DFT results

PBE+D3(BJ) predicts that molybdenum sulfide selenide (space group No. 164) has a volume of 18.5 Å³ per atom.